Calculated properties

vanadium dichloride (Fm-3m, cubic) | LDA | density of electronic states g(E) within roughly 0.2 eV on either side of the Fermi level 0.717 states/eV per atom | average Fermi velocity 2.074 10⁵ m/s | DOS spin polarization near EF 99.92 % | largest local magnetic moment (spin contribution) 2.466 μB
AgLi2Sn (F-43m, cubic) | WC | density of electronic states g(E) within roughly 0.2 eV on either side of the Fermi level 0.261 states/eV per atom | average Fermi velocity 10.27 10⁵ m/s
ScNi2In (Fm-3m) | LDA | density of electronic states g(E) within roughly 0.2 eV on either side of the Fermi level 0.586 states/eV per atom | average Fermi velocity 5.016 10⁵ m/s
Ag (Fm-3m), at 10 GPa | r2SCAN | density of electronic states g(E) within roughly 0.2 eV on either side of the Fermi level 0.243 states/eV per atom | average Fermi velocity 15.16 10⁵ m/s | direction-averaged ωp 9.664 eV | orientation-averaged ρλ product 8.102 10⁻¹⁶ Ω m² [observed: Ag (Fm-3m) at ambient pressure: plasma energy = 9.1 eV (Drude, interband term separate)]
antiperovskite Ni3CdC (Pm-3m), on the lattice of Ni3CdN | PBEsol | density of electronic states g(E) within roughly 0.2 eV on either side of the Fermi level 0.811 states/eV per atom | largest local magnetic moment (spin contribution) 0.000 μB | direction-averaged ωp 3.460 eV | orientation-averaged ρλ product 11.58 10⁻¹⁶ Ω m²
W2CSi (Pmm2) | PBE | density of electronic states g(E) within roughly 0.2 eV on either side of the Fermi level 0.500 states/eV per atom | average Fermi velocity 3.327 10⁵ m/s
L12 Ir3Nb | LDA+SOC | density of electronic states g(E) within roughly 0.2 eV on either side of the Fermi level 0.414 states/eV per atom | average Fermi velocity 5.795 10⁵ m/s
Nb3Sb (Pm-3n) | r2SCAN (remark: doubtful) | density of electronic states g(E) within roughly 0.2 eV on either side of the Fermi level 0.410 states/eV per atom
Al2AsGaN2 (I-4m2, tetragonal) | PBE | density of electronic states g(E) within roughly 0.2 eV on either side of the Fermi level 0.145 states/eV per atom
B1 indium(II) selenide | PBEsol | density of electronic states g(E) within roughly 0.2 eV on either side of the Fermi level 0.480 states/eV per atom | average Fermi velocity 8.803 10⁵ m/s | G_Hill 15.13 GPa | modulus of elasticity (Hill average) 41.85 GPa | elastic stiffness c11 84.57 GPa | elastic stiffness c12 47.09 GPa
Heusler AlCu2Ti, at 16 GPa | r2SCAN | density of electronic states g(E) within roughly 0.2 eV on either side of the Fermi level 0.374 states/eV per atom | average Fermi velocity 5.500 10⁵ m/s
NbSiC2 (P3m1) | r2SCAN (remark: doubtful: the average over energy may be far from the value at the Fermi level itself, and can even change the other way) | density of electronic states g(E) within roughly 0.2 eV on either side of the Fermi level 0.321 states/eV per atom
Ti (P6/mmm), +2.25% shear strain between [11-20] and [0001] | PBE | density of electronic states g(E) within roughly 0.2 eV on either side of the Fermi level 0.974 states/eV per atom | average Fermi velocity 2.146 10⁵ m/s | energy difference ΔE with respect to the unstrained lattice 1.503 meV atom⁻¹ | shearing stress 1.219 GPa
NbW7 (Im-3m, cubic) | rVV10 | density of electronic states g(E) within roughly 0.2 eV on either side of the Fermi level 0.440 states/eV per atom
hcp strontium (P63/mmc, hexagonal) | RPBE | density of electronic states g(E) within roughly 0.2 eV on either side of the Fermi level 1.380 states/eV per atom | average Fermi velocity 2.555 10⁵ m/s
osmium (P63/mmc, hexagonal), at 3 GPa | PBE | density of electronic states g(E) within roughly 0.2 eV on either side of the Fermi level 0.582 states/eV per atom | average Fermi velocity 8.084 10⁵ m/s